DFT results

When AuGaHfO3 [#14] is calculated with r²SCAN, the formation energy is -2.37 eV per atom.
When MoPNSe3 [Pm] is calculated with r²SCAN+rVV10, the formation energy is -0.45 eV per atom.
In the lab, Na3P (P63/mmc) shows a density of 1.75 g/cm³ (X-ray density). We ran LAK on Na3P (sodium phosphide) [#59] and found that its density is 2.04 g/cm³.
When LaS6SbTi [#11] (spin-restricted) is calculated with r²SCAN+rVV10, the computed least direct gap is 0.90 eV.
When Mn3MoN4 [P-3m1] is calculated with r²SCAN, the magnetic moment is 0.00 μB per atom.
We ran r²SCAN+rVV10 on Ag4MnO3S [#1] (remark: the magnetic order is undecided) and found that its largest atomic moment is 4.23 μB, its magnetisation is 0.00 T, its size of the spin polarisation at Fermi level is 0.00 % and its lead of parallel spins over the best other order is -24 meV per magnetic atom.
We ran r²SCAN+rVV10 on O3SScTa [#2] and found that its energy above competing phases is 61 meV/atom.
We ran r²SCAN+rVV10 on La2FeTe4 [Immm] and found that its largest atomic moment is 2.86 μB and its size of the spin polarisation at Fermi level is 29 %.
We ran r²SCAN+rVV10 on VSnAs2 [Pmmn] and found that its density is 6.64 g/cm³, its energy above competing phases is 57 meV/atom, its cohesive energy is 3.96 eV/atom and its states at Fermi level is 0.36 per eV per atom.
In experiments on VOF2 (phase not stated), the density is 3.396 g/cm³ (293 K, pycnometry). When VOF2 (vanadium oxydifluoride) [#51] is calculated with r²SCAN+U+rVV10, the density is 3.32 g/cm³ and the energy above competing phases is 44 meV/atom.
When RuSb(210) surface [#62] is calculated with r²SCAN, the surface energy is 1.40 J/m².
We ran r²SCAN+U on GdMnO6RhSr [#7] and found that its density is 7.20 g/cm³ and its energy above competing phases is 41 meV/atom.